ordered Hf0.5Zr0.5O2 [No. 7], (Mg_Hf–F_O) defect complex, polar orthorhombic phase, Hf and Zr in alternate (001) planes, charge 0, spin 1/2, on the O site with 1 Hf and 2 Zr at a mean 2.11 Å, about C1 symmetry, nucleus: Mg with 6 O at 2.09 to 2.34 Å and 1 F at 2.28 Å, part of the defect, 2.1 Å from the atom with the most spin by r²SCAN on HSE06 geometries (remark: this charge is never the stable one; the isotropic part lacks core polarization) → A_iso(²⁵Mg) 2.85 MHz, b(²⁵Mg) = (A∥ − a)/2 -0.17 MHz
MgO (magnesium oxide), (Li_Mg–B_Mg) defect complex, charge -1, spin 1/2, about Cs symmetry, nucleus: Mg with 6 O at 2.04 to 2.14 Å and 1 B at 2.51 Å, 2.51 Å from the atom with the most spin, mean of 2 alike by PBEsol on HSE06 geometries (remark: the isotropic part lacks core polarization) → A_iso(²⁵Mg) -6.80 MHz, b(²⁵Mg) = (A∥ − a)/2 -0.12 MHz
4H-SiC [P63mc], Mg on Si's site next to Mg on Si's site, 4H polytype, charge 0, spin 2, on the hexagonal site of Si and the quasi-cubic site of Si, about C1 symmetry, nucleus: Mg with 4 C at 2.05 to 2.15 Å, part of the defect, 2.09 Å from the atom with the most spin by r²SCAN on HSE06 geometries (remark: a state with opposed spins is lower; the ground state is unsure; the isotropic part lacks core polarization) → A_iso(²⁵Mg) 2.11 MHz, b(²⁵Mg) = (A∥ − a)/2 -0.62 MHz
monoclinic hafnium oxide [No. 14], (Y_Hf–Mg_Hf) defect complex, charge 0, spin 1/2, about C1 symmetry, nucleus: Mg with 6 O at 1.98 to 2.30 Å, part of the defect, 2.3 Å from the atom with the most spin by PBEsol on HSE06 geometries (remark: the isotropic part lacks core polarization) → A_iso(²⁵Mg) 0.35 MHz, b(²⁵Mg) = (A∥ − a)/2 -0.24 MHz
AlN (aluminum nitride), (Mg_Al–Mg_Al) defect complex, charge 0, spin 1, about Cs symmetry, nucleus: Mg with 4 N at 1.97 to 2.29 Å, part of the defect, 2.02 Å from the atom with the most spin by HSE06 (remark: the isotropic part lacks core polarization) → A_iso(²⁵Mg) 6.62 MHz, b(²⁵Mg) = (A∥ − a)/2 -0.85 MHz
beta-gallium oxide [No. 12], (Mg_Ga–Fe_Ga) defect complex, charge +1, spin 3/2, on the Ga site with 6 O at a mean 2.00 Å and the Ga site with 6 O at a mean 2.00 Å, about C1 symmetry, nucleus: Mg with 6 O at 1.97 to 2.20 Å, part of the defect, 3.08 Å from the atom with the most spin by r²SCAN on HSE06 geometries (remark: the ground state is unsure; the isotropic part lacks core polarization) → A_iso(²⁵Mg) -0.54 MHz, b(²⁵Mg) = (A∥ − a)/2 -0.25 MHz
C [Fd-3m], Mg on C's site next to a vacancy of C, charge +1, spin 3/2, about C2h symmetry, nucleus: Mg with 6 C at 2.09 to 2.10 Å, part of the defect, 2.1 Å from the atom with the most spin by r²SCAN on HSE06 geometries (remark: a state with opposed spins is lower; the ground state is unsure; the isotropic part lacks core polarization) → A_iso(²⁵Mg) 7.92 MHz, b(²⁵Mg) = (A∥ − a)/2 1.77 MHz